Simulation summary

With DFT (r2SCAN), we obtain for Ga$_{5}$V$_{2}$ [No. 127] a crystallographic density D$_{x}$ of 6.92 g cm⁻³, an energy relative to competing phases of -97 meV atom⁻¹, a cohesive energy of 3.67 eV atom⁻¹ and a DOS(E$_{F}$) of 0.19 per eV per atom.

With DD-RSH-CAM with spin-orbit coupling, we obtain for delafossite AgLuO$_{2}$ a calculated energy by which the lowest direct gap exceeds the band gap with the DD-RSH-CAM functional of 1.02 eV.

Calculations on K$_{3}$CO$_{3}$F [No. 160] with r2SCAN, of the electrons alone, at long wavelengths yield a refractive index of 1.485 and a Δn of 0.082.

With r2SCAN+rVV10, averaged at 300 K, we obtain for α-TiNBr [Pmmn] an avg. m$_{h}$* of 0.40 m0.

Calculations on ThSbN [P4/nmm] with r2SCAN+rVV10 yield a solar absorptance of a flat surface of 44 %, a localized surface plasmon resonance quality factor −ε$_{1}$/ε$_{2}$ at 1064 nm of 2.04, a R at 1064 nm of 67 %, a visible light transmittance of a film 10 nm thick of 69 % and a reflectance contrast between polarisations at 1064 nm of 64 points.

Calculations on CuSrAs [No. 194] with DFT (r2SCAN) yield an incompressibility of 64 GPa.

Calculations on TlNa$_{2}$SbSe$_{3}$ [No. 198] with r2SCAN+rVV10 yield a calculated lowest direct bandgap of 1.39 eV.

Calculations on InCuMg [No. 62] (wavelength: 633, thickness: 10) with DFT (r2SCAN) yield a chroma C* of 3, a solar absorptance of a flat surface of 28 %, a visible light transmittance of a film 10 nm thick of 12 %, a width of the photon-energy interval showing hyperbolic behaviour of 0.15 eV, a reflectance contrast between polarisations at 633 nm of 11 points and a mean absorption cross section per unit volume of a small sphere in water at wavelengths from 400 to 700 nm of 9.2 μm² per μm³.